First-principles data

At the AM05 level, zirconium nitride in P-6m2 (on the lattice of NbN) shows a density of states at the Fermi level of 0.724 states/eV per atom and a mean Fermi velocity of 3.434 10⁵ m/s. According to PBE+U, rutile palladium(II) fluoride in P42/mnm has a density of states at the Fermi level of 0.784 states/eV per atom.